Simulation summary

compound  case  theory  remark  core-level Ga 2p3/2 binding energy (from the vacuum level of the adsorbate-free surface, calibrated to one measured line) [eV]
bare (110) face of GaAs  surface Ga atom (bonded to 3 As, and to N of the adsorbate; 0.2 Å below the adsorbate-free surface's top heavy atom) beside the adsorbed product of the step N2H4 → NHNH2* + H* (N2H4 dissociates at a bond to H), coverage 0.74 per nm²  r²SCAN ΔSCF on r²SCAN+rVV10 geometries  its lab check passed, but had no case like this; its calibration, in a metal, may not carry over; the product may have lower forms  1121.77